Simulation summary

Task: estimate the transition-state theory on r²SCAN+rVV10 result for the reaction Ga(C2H5)3(g) → Ga(C2H5)2* + C2H5* (dissociative adsorption; Ga(C2H5)2 goes to the N atom and C2H5 to the In atom) at two bonded surface atoms (bare In and bare N) on clean InN(10-10) (1.61 nm² cell) (remark: this method missed its lab check on barriers).
Answer: log10 of the rate constant of crossing the barrier in s⁻¹ (from the adsorbed state, 400 °C) 11.7, log10 of the rate constant of crossing the barrier in s⁻¹ (from the adsorbed state, 550 °C) 11.9 and log10 of the rate constant of crossing the barrier in s⁻¹ (from the adsorbed state, 700 °C) 12.0

Q: What does PBE0-D3(BJ)/SMD//B3LYP-D4 give for the aqueous cleavage of the Si-Si bond of SiH3-SiH3 (a cluster model of silicon) by HF (no further explicit waters, etchant at 1 mol/L, direct path with no adduct) (remark: this method missed its lab check)?
A: The Gibbs energy of the reactant complex relative to the separated reactants (25 °C) is 15.8 kJ/mol, the Gibbs energy of the transition state relative to the separated reactants (Si-F forms, Si-Si breaks and H transfer, 25 °C) is 184.6 kJ/mol and the Gibbs energy of the product complex relative to the separated reactants (25 °C) is -71.3 kJ/mol.

Q: What does HSE06 give for a near-interfacial H_i defect in the SiO$_{2}$-on-Si(001) structure (model #2) (1.4 Å into the Si from interface 1, bonded to 2 Si at charge +1, bonded to 1 Si at charge -1) (remark: one site in one model; includes a wider rearrangement of the stack; this method missed its lab check)?
A: The vertical level above valence band of Si (charge 0 to -1) is 1.24 eV, the relaxation energy after the vertical transition (charge 0 to -1) is 0.33 eV, the vertical level above valence band of Si (charge -1 to 0) is 0.50 eV, the relaxation energy after the vertical transition (charge -1 to 0) is 0.41 eV and the mass-weighted displacement ΔQ between the charge states (0/-1) is 2.9 amu^½ Å.

Task: estimate the r²SCAN result for the complex formed by a Be-for-Ga substitution and an As-for-N substitution in hexagonal gallium(III) nitride (charge -1).
Answer: Bader charge of Ga (mean over 2 atoms 3.8 Å from the defect's centre) 1.60 e

Task: estimate the GGA-PBEsol result for an isolated Sn atom adsorbed at the B-type ledge of Pt(111) (triangular microfacet geometry).
Answer: energy at the step's foot relative to the terrace -0.556 eV

Task: estimate the RPBE//rev-vdW-DF2 result for the surface reaction CH$_{3}$OH(ads) → CH$_{3}$(ads) + OH(ads) on CH$_{2}$CHCHCH$_{2}$-covered Ru(0001) (2.0 CH$_{2}$CHCHCH$_{2}$ per nm²) (1.02 nm² cell) (remark: a structure isn't fully relaxed; a lower path, on which other bonds change too, may exist; the reactant is unbound in this method, so this means little).
Answer: activation barrier from the adsorbed reactant 1.22 eV

Task: estimate the rev-vdW-DF2 result for the reaction chd* → cyclo[CH2CHCHCHCHCH]* + H* on Rh(111) precovered with 11.9 H per nm² (1.01 nm² cell, chd: 1,3-cyclohexadiene).
Answer: C-H distance in the transition state (breaking bond) 1.37 Å, magnitude of the transition state's imaginary frequency (rigid slab) 267 cm-1, net Bader charge on the adsorbate in the transition state -0.01 e and zero-point correction to the forward barrier -0.12 eV

Task: estimate the rev-vdW-DF2 result for the band of the O-H stretch of OH bonded to Hf (the 2nd highest in wavenumber of 3 such; one mode per cell) at the reacting site before the step Hf-O-H* + Zr(NMe2)4 → Hf-O-Zr(NMe2)3* + HNMe2 (earlier: HfCl4 binds at O-H and loses Cl as HCl, then H2O replaces the grafted group's Cl with OH, releasing HCl (three times)) on α-cristobalite SiO$_{2}$(101) surface with 4.9 single silanol groups per nm² (1.6 nm² cell) (remark: such values missed their lab check in r2SCAN+rVV10).
Answer: harmonic wavenumber 3728 cm-1

Task: estimate the ωB97M(2) with measured sublimation enthalpies result for the reaction Ni(dmap)2(g) + 2 SiH(CH3)3(g) → Ni(s) + 2 Si(CH3)3(OCH(CH2N(CH3)2)(CH3))(g) + H2(g) (dmap: 1-dimethylamino-2-propoxide) (remark: the same calculation in ωB97M-V missed its lab check).
Answer: reaction enthalpy at 298 K -1.68 eV

Q: What does ωB97M-V//r²SCAN+rVV10 give for the ligand transfer F* + Zn(acac)2 → acac* + ZnF(acac), which hands acac to a top Zn atom (originally bonded to 4 F and 1 O) on surface-fluorinated wurtzite ZnO(10$\bar{1}$0), θ(F) = 11.9 nm⁻² (1.34 nm² cell) (remark: not checked against measurements; the surface is metastable, as it has a lower form)?
A: The reaction energy (from the separated reactants to the separated products, in the surface's lowest form found) is -0.27 eV.

Task: estimate the GGA-PBEsol result for non-polar orthorhombic (Pbcn) Hf0.5Zr0.5O2 with S on 6.25% of the anion sites (stress-free, one quasi-random Hf16Zr16O60S4 cell) (remark: not checked against measurements).
Answer: energy relative to the polar Pca21 phase 40.1 meV per formula unit

Q: What does rev-vdW-DF2 give for the band of the torsion of CH3 bonded to N (mixed with the skeletal bend at Hf bonded to three N and Si; rock of CH3 bonded to N; 4 modes per cell) at the reacting site after the step Si-H* + Hf(NMe2)4 → Si-Hf(NMe2)3* + HNMe2 on 4H-SiC(0001):H (1 H per top Si) (1.0 nm² cell) (remark: the product may have lower forms)?
A: The harmonic wavenumber (intensity-weighted mean) is 342 cm-1.